Calculated properties

ScZrZn2 in Fm-3m by HSE -> lowest zone-center optical phonon frequency (negative if imaginary) 142.6 cm-1